Computed values

Pb4STe3 [C2/m]; PBEsol; volume 31 Å³/atom
GaAl2BP4 [P3m1]; PBEsol; volume 18 Å³/atom
CaAg4Zn2 [I4/mmm]; r²SCAN; volume 18 Å³/atom
Ti3Zn2Ga [P4/mmm], biaxially strained by +0.75% in the (001) plane; HSE06; volume 16 Å³/atom